At the RPA@r2SCAN level, WCo2 in No. 63 shows an energy of formation of 0.14 eV/atom.
According to r2SCAN+D3(BJ), OF2 in No. 141 (remark: without LO-TO splitting) has a top optical phonon of 1017 cm-1.
At the DD-r2SCANH+SOC level, Ba3SrAu2O4I2 in Cm shows a calculated band gap of 4.20 eV.
At the r2SCAN level, Ga2AlB2N5 in No. 160 shows a mean electron mass of 0.42 m_e.